Simulation summary

Formula  System  Theory  Remark  net number of Pt atoms deposited per unit area per cycle at 100 °C [atoms/nm²]  net number of Pt atoms deposited per unit area per cycle at 200 °C [atoms/nm²]
thermal (plasma-free) ALD of Pt on Pt(111), Pt(CH3)2(CO)2 + N2H4 chemistry  doses: 10 Pa for 2 s then 100 Pa for 10 s, with 5 s purges  a mean-field microkinetic model on RPBE//rev-vdW-DF2 (worse than guessing on published processes)  this model missed its lab check; the model has no sink for the precursor's carbon, so any that stays limits growth; no growth of Pt, with solid C favoured; that may be false, as this functional puts deposition too far uphill  0.00  0.021